{"compound": "hexagonal Gd2O3", "space_group": "P-3m1", "system": "+1.5% biaxial strain in the (10-10) plane", "method": "r²SCAN", "largest spin moment on one atom [μB]": 6.752, "energy relative to the unstrained cell [meV/atom]": 2.375, "mean in-plane stress, positive in tension [GPa]": 1.900}
{"compound": "HfVS₄", "space_group": "I4̄, no. 82", "system": "spins ferromagnetic", "method": "HSE12s", "largest spin moment on one atom [μB]": 1.096}
{"compound": "MnC18N5H16O4", "space_group": "P-1", "method": "r2SCAN+SOC", "largest spin moment on one atom [μB]": 3.641, "largest orbital moment on one atom, in size [μB]": 0.016}
{"compound": "C₆H₂₃N₃NiO₇Se", "space_group": "P1̄, no. 2", "method": "vdW-DF-cx", "largest spin moment on one atom [μB]": 1.543}
{"compound": "MnCa₂I₆", "space_group": "P3̄1m, no. 162", "system": "at 1 GPa", "method": "PBEsol+SOC", "largest spin moment on one atom [μB]": 4.352, "largest orbital moment on one atom, in size [μB]": 0.025}
{"compound": "ZrMnY₂S₆", "space_group": "R3, no. 146", "system": "spins parallel", "method": "GAM", "largest spin moment on one atom [μB]": 4.466}
{"compound": "Pb3Ni2O5", "space_group": "Cmmm", "method": "HSE", "largest spin moment on one atom [μB]": 0.003}
{"compound": "C10H24N2NiO6", "space_group": "C2", "system": "at 2 GPa", "method": "optB86b-vdW+U", "largest spin moment on one atom [μB]": 1.794}
{"compound": "CrSrO₂", "space_group": "P4/mmm, no. 123", "method": "PBEsol+U", "largest spin moment on one atom [μB]": 2.920}
{"compound": "ErRbS₂", "space_group": "R3̄m, no. 166", "method": "r²SCAN", "largest spin moment on one atom [μB]": 2.797}
{"compound": "ludlockite Fe₄PbAs₁₀O₂₂", "system": "+1% biaxial strain in the (001) plane", "method": "rVV10", "remark": "not the ground state", "largest spin moment on one atom [μB]": 3.922, "energy relative to the unstrained cell [meV/atom]": 0.523, "mean in-plane stress, positive in tension [GPa]": 0.539}
{"compound": "C12H36Cl12O6S6Tc3", "space_group": "P-1", "method": "vdW-DF-cx", "largest spin moment on one atom [μB]": 2.214}
{"compound": "terbium oxysulfide", "space_group": "I4/mmm, no. 139", "method": "PBE0", "largest spin moment on one atom [μB]": 5.889, "experiment": "Tb2O2S (P-3m1): ordered moment 8.36 μB (for Tb, 1.5 K)"}
{"compound": "CrAlF6", "space_group": "P4/mmm", "system": "P4/mmm order with 33% unlike pairs", "method": "r²SCAN", "largest spin moment on one atom [μB]": 2.499, "energy relative to the Fm-3m order [meV/atom]": 22.22}
{"compound": "HfCo₂NiO₆", "space_group": "R3, no. 146", "system": "+0.8% biaxial strain in the (0001) plane", "method": "HSE", "largest spin moment on one atom [μB]": 1.720}
{"compound": "Ag₂Mn₂AsS₆", "space_group": "C2, no. 5", "method": "r²SCAN", "remark": "doubtful: the cells may differ in a second way, such as a distortion that only some of them made, so their differences needn't come from the stated change", "largest spin moment on one atom [μB]": 3.745}
{"compound": "Zr₃VHfS₁₀", "space_group": "P3m1, no. 156", "method": "HSE06+D3(BJ)", "largest spin moment on one atom [μB]": 1.189}
{"compound": "ferric chloride", "system": "two-dimensional (2D) nanosheet", "method": "HSEsol", "remark": "not the ground state", "largest spin moment on one atom [μB]": 4.083}
{"compound": "Fe₂SrBa₃O₉", "space_group": "P3̄m1, no. 164", "method": "TM", "largest spin moment on one atom [μB]": 2.250}
{"compound": "CuMnLi₁₄O₉", "space_group": "P3, no. 143", "system": "+3% biaxial strain in the (0001) plane, other dimensions held", "method": "HSE", "largest spin moment on one atom [μB]": 4.030}
{"compound": "BaIrPbO6", "space_group": "P312", "method": "HSE", "largest spin moment on one atom [μB]": 1.570}
{"compound": "GaNiKF₆", "space_group": "P312, no. 149", "system": "spins parallel", "method": "LDA (VWN)", "largest spin moment on one atom [μB]": 1.663}
{"compound": "CoCaF₅", "space_group": "C2/m, no. 12", "system": "-3% biaxial strain in the (001) plane, other dimensions held", "method": "r²SCAN", "largest spin moment on one atom [μB]": 3.216, "energy relative to the unstrained cell [meV/atom]": 22.77}
{"compound": "FeNaCs₂I₆", "space_group": "P3̄m1, no. 164", "method": "LAK", "largest spin moment on one atom [μB]": 3.839}